Simulation summary

When Fe2NbN2 [P-3] is calculated with r2SCAN+rVV10, the density is 6.78 g/cm³, the energy above competing phases is 315 meV/atom, the cohesive energy is 5.59 eV/atom and the states at Fermi level is 0.36 per eV per atom. We ran r2SCAN+DMFT at 600 K on Mo4V2LiN8 [Cmcm] (double counting: following, bands: r2scan, kelvin: 600) and found that its magnetic ions' share of the states at the poorer edge of the gap by DMFT, taken as 0 if there is no gap or a wide band sets it is 0.00 %. When WYB4 [Cmmm] is calculated with r2SCAN, the bulk modulus is 228 GPa. We ran r2SCAN on Ag3B2 [P-1] and found that its states at Fermi level is 0.17 per eV per atom. We ran HSE06 on AgHf2O3(BO3) [P-1] and found that its volume is 11.5 Å³ per atom. When Fe12SrCs2O20 [Fm-3] is calculated with r2SCAN+U, the volume is 15.6 Å³ per atom. We ran r2SCAN+rVV10 on Ag4WTe4 [P1] and found that its density is 8.57 g/cm³, its energy above competing phases is 178 meV/atom, its cohesive energy is 3.37 eV/atom and its states at Fermi level is 0.16 per eV per atom. We ran r2SCAN on Hf2Au2O5 [P2_1/c] and found that its density is 11.99 g/cm³, its energy above competing phases is 92 meV/atom, its cohesive energy is 6.22 eV/atom and its states at Fermi level is 0.12 per eV per atom. We ran r2SCAN on Ir6Ge [P21/m] and found that its density is 19.75 g/cm³, its energy above competing phases is 32 meV/atom, its cohesive energy is 6.72 eV/atom and its states at Fermi level is 0.75 per eV per atom. We ran r2SCAN on GaCr8Ge3C4 [Pmm2] and found that its bulk modulus is 150 GPa. We ran r2SCAN+rVV10 on TlBaF5 [Pbcm] and found that its volume is 15.7 Å³ per atom. When CaBa4Ge [P4/nmm] is calculated with r2SCAN, the density is 3.66 g/cm³, the cohesive energy is 2.70 eV/atom and the states at Fermi level is 0.44 per eV per atom.